Calculated properties

[PET-OMat-S (machine-learned potential)] Ni2GaAs (space group Pmn21): softest optical mode frequency at q = 0 (negative if unstable) = 96.34 cm⁻¹
[r2SCAN] trigonal InAl₂Ga₃N₆ (space group P31m): ρ_calc = 5.498 g cm⁻³, average nearest-neighbor distance = 1.930 Å, lattice constant a = 5.570 Å, c-axis length = 5.192 Å, average nearest-neighbor distance around Al (CN = 4) = 1.882 Å, average nearest-neighbor distance around In (CN = 4) = 2.153 Å
[LDA (VWN)] tetragonal Hf₃C₂N (space group I4/mmm): density of states within about 0.2 eV of the Fermi energy = 0.202 states/eV per atom
[r2SCAN] monoclinic ordered Mg₀.₅Zn₀.₅O(010) slab (space group C2/m), film thickness 6.0 Å: calculated band gap = 1.5 eV [measured: Mg0.5Zn0.5O (alloy): band gap 4.5 eV (film)]
[PBEsol] rhombohedral iron palladium(10-10) slab (space group R-3m), film thickness 3.9 Å: work function Φ = 4.7 eV
[LAK] rhombohedral ordered LiTa₀.₅Nb₀.₅O₃ (space group R3): atomic volume = 11 Å3/atom
[PBEsol] rhombohedral SnGe₂C (space group R3m): density of states within about 0.4 eV of the Fermi energy = 0.084 states/eV per atom
[HSEsol] CdHgZnTe3 (space group P3m1), (11-20) surface, 6.7 Å film: calculated band gap = 2.0 eV